Computed values

| Formula | Space group | Case | Theory | Remark | Result | experiment |
|---|---|---|---|---|---|---|
| Sc$_3$Pt$_2$Zn$_9$ | #12 | - | BEEF-vdW | - | density of states within about 0.4 eV of the Fermi level 0.504 states/eV per atom | - |
| Ba$_4$Sr$_4$Ca$_5$(100) surface | #87 | 14.8 Å slab | hybrid DFT (HSE06) | - | calculated band gap 0.0 eV | - |
| SiC | #160 | ultrathin sheet, number of layers: 3 | hybrid DFT (HSE06) | doubtful | electron affinity 2.5 eV | SiC (phase not stated): electron affinity 4 eV |
| Ni$_8$Au$_3$ | #12 | - | optPBE-vdW | doubtful: it includes the strain energy of another functional's geometry | energy of formation 0.1 eV/atom | - |
| Ta$_6$PtSn | #200 | neutral Sn-on-Pt antisite defect, calculated in a cell of 32 atoms | N12-SX | - | density of states within about 0.4 eV of the Fermi level 0.731 states/eV per atom | - |
| ordered In0.25Ga0.25Al0.5N | No. 156 | C incorporated on the N sublattice (site 7 of 8), 1 out of 24 | BLYP | doubtful: the moment doesn't fit the electron count, so bands are partly filled on this k-mesh | net spin moment of the cell 0.750 μB; largest spin moment on one atom 0.203 μB | - |
| LiVF$_6$ | #12 | neutral missing Li atom, calculated in a cell of 32 atoms | DFT-PBEsol | doubtful | net spin moment of the cell 1 μB | - |
| CaMgS$_2$(001) surface | #63 | 10.9 Å slab | hybrid DFT (HSE06) | - | electron affinity 1.7 eV | - |
| AgNCO | P21/m | sheet, 1 layer | r2SCAN+D3(BJ) | - | mean electron mass 0.61 m_e | - |
| BaPt$_2$CuAu$_2$ | #66 | - | DFT-PBEsol | - | density of states within about 0.4 eV of the Fermi level 0.415 states/eV per atom; shear modulus (Hill average) 45.31 GPa; Young's modulus (Hill average) 121.4 GPa; highest zone-centre vibration of the computed cell 210.1 cm⁻¹; energy of mixing from BaPt2Au3 and BaPt2Cu3 in the P6/mmm structure -11.45 meV/atom; Poisson's ratio (Hill average) 0.339 | - |
| Sc$_3$Co$_2$RhPt$_6$ | #12 | - | MACE-MPA-0 (machine-learned potential) | - | transverse speed of sound in a polycrystal 2.490 km/s; elastic Debye temperature 332.7 K | - |
| In$_3$GaP$_2$Sb$_2$ | #156 | substitutional Sn impurity at the In site (next to 3 P and 1 Sb), 16.7% Sn-doped | DFT (r2SCAN) | doubtful | net spin moment of the cell 0.103 μB; largest spin moment on one atom 0.033 μB | - |
| Mg$_2$RuFeO$_6$ | #146 | - | DFT-PBEsol | doubtful | largest spin moment on one atom 3.290 μB | - |
| TaNb2 | Cmmm | - | DFT-PBEsol | - | elastic Debye temperature 259.9 K | - |
| TiCr$_2$ | #227 | substitutional As impurity at the Cr site, substituted fraction x = 1/16 | DFT-PBEsol | - | substitution energy -1.2 eV | - |
| CoPtPdNi(100) surface | #119 | 7.5 Å slab | DFT-PBEsol | - | net moment 0.9 μB/atom | - |